Calculated properties

At the GGA-PBE level, the (010) facet of orthorhombic CrAs (chromium arsenide) (space group Pnma) (3.6 Å slab) shows a work function of 5.07 eV.
At the revPBE level, the (001) surface of Pd2Au (space group Cmcm) (9.9 Å film) shows a work function of 5.04 eV.
At the LDA level, the monoclinic GaAl2(001) surface (space group C2/c) (4.6 Å slab) shows a work function of 4.39 eV.
At the r²SCAN level, the hexagonal Co3Ru(0001) surface (space group P63/mmc) (8.0 Å slab) (remark: doubtful) shows a work function of 5.00 eV.
According to GGA-PBE, the rhombohedral WSiC2(11-20) surface (space group R3m) (9.3 Å slab) has a work function of 4.61 eV.
At the GGA-PBE level, the tetragonal Co2Pd(110) surface (space group I4/mmm) (5.6 Å slab) shows a work function of 4.79 eV.
At the WC level, the monoclinic titanium monoxide(100) surface (7.9 Å slab) shows a work function of 2.62 eV. In experiments on TiO (phase not stated), the work function is 4.7 eV (photoemission spectroscopy).
At the WC level, a neutral Se-on-Bi antisite defect (SeBi) (site 1 of 3) in a sheet of Bi3SbSeTe5 (calculated in a cell of 20 atoms) (remark: doubtful) shows a work function of 5.17 eV.